Calculated properties

Pt<sub>4</sub>Mg<sub>3</sub>Sc<sub>2</sub> (C2/m)
functional: DFT (r2SCAN)
remark: metallic, and in good metals electrons carry most of the heat
Pugh's ratio B/G: 2.62
longitudinal wave speed c<sub>L</sub>: 4.21 km s⁻¹
shear wave velocity: 2.12 km s⁻¹
mean sound velocity v<sub>m</sub>: 2.38 km s⁻¹
Debye temp.: 275 K
theoretical minimum κ<sub>L</sub>: 0.71 W m⁻¹ K⁻¹

Hf<sub>3</sub>O (P6<sub>3</sub>22)
functional: DFT (r2SCAN)
remark: metallic, and in good metals electrons carry most of the heat
Pugh's ratio B/G: 1.97
longitudinal wave speed c<sub>L</sub>: 4.47 km s⁻¹
shear wave velocity: 2.46 km s⁻¹
mean sound velocity v<sub>m</sub>: 2.74 km s⁻¹
Debye temp.: 317 K
theoretical minimum κ<sub>L</sub>: 0.79 W m⁻¹ K⁻¹